Calculated properties

According to G₀W₀@r2SCAN, hexagonal FeInO<sub>3</sub> (start: r²SCAN) has a band gap by G0W0 from r2SCAN of 2.40 eV, a least direct gap within one spin by G0W0 from r2SCAN of 2.41 eV, a splitting of the conduction edge between the spins by G0W0 from r2SCAN of 0.00 eV and a splitting of the valence edge between the spins by G0W0 from r2SCAN of 0.00 eV.